Computed values

Calculations on gaseous AlH3(NMe3)⁺ (doublet, cation of: trihydrido(trimethylamine)aluminium) with ωB97X-D3(BJ) yield a shortest Al-H distance (center to ligand) of 1.555 Å, a longest Al-H distance (center to ligand) of 1.675 Å, a Al-N distance of 1.938 Å, a smallest H-Al-H angle of 53 degrees, a largest H-Al-H angle of 130 degrees and a smallest H-Al-N angle of 108 degrees.

Calculations on gaseous AlH2F⁺ (doublet, cation of: fluorodihydridoaluminium) with ωB97X-D3(BJ) yield a shortest Al-H distance (center to ligand) of 1.550 Å, a longest Al-H distance (center to ligand) of 2.075 Å, a Al-F distance of 1.605 Å, a smallest F-Al-H angle of 98 degrees, a largest F-Al-H angle of 163 degrees and a H-Al-H angle of 99 degrees.

With PBE0-D3(BJ), we obtain for gaseous [AlH2I]2 a shortest Al-H distance (centre to ligand) of 1.566 Å, a longest Al-H distance (centre to ligand) of 1.737 Å, a Al-I distance (centre to ligand) of 2.470 Å, an intrinsic atomic orbital charge on the central Al of 0.61 e, a Bader charge on the central Al of 2.24 e and a distance between the two central atoms of 2.585 Å.

With PBE0-D3(BJ), we obtain for gaseous [AlH2Br]2 a shortest Al-H distance (centre to ligand) of 1.571 Å, a longest Al-H distance (centre to ligand) of 1.731 Å, a shortest Al-Br distance (centre to ligand) of 2.250 Å, a longest Al-Br distance (centre to ligand) of 2.465 Å, an intrinsic atomic orbital charge on the central Al of 0.66 e and a Bader charge on the central Al of 2.25 e.

Calculations on gaseous AlH3(CO)⁺ (doublet, in loosely held pieces, cation of: carbonyltrihydridoaluminium) with ωB97X-D3(BJ) yield a shortest Al-H distance of 1.565 Å and a Al-C distance of 2.214 Å.

Calculations on gaseous AlH2(OH)⁺ (doublet, cation of: dihydrido(hydroxo)aluminium) with ωB97X-D3(BJ) yield a shortest Al-H distance (center to ligand) of 1.550 Å, a longest Al-H distance (center to ligand) of 2.059 Å, a Al-O distance of 1.604 Å, a H-Al-H angle of 98 degrees, a smallest H-Al-O angle of 98 degrees and a largest H-Al-O angle of 163 degrees.

Calculations on gaseous [AlH2Et]2 with PBE0-D3(BJ) yield a shortest Al-H distance (centre to ligand) of 1.581 Å, a longest Al-H distance (centre to ligand) of 1.746 Å, a Al-C distance (centre to ligand) of 1.955 Å, an intrinsic atomic orbital charge on the central Al of 0.76 e, a Bader charge on the central Al of 2.26 e and a distance between the two central atoms of 2.612 Å.

Calculations on gaseous AlH(OtBu)⁺ (singlet, rearranged, cation of: (tert-butoxo)hydridoaluminium) with ωB97X-D3(BJ) yield a shortest Al-H distance of 1.544 Å and a Al-O distance of 1.662 Å.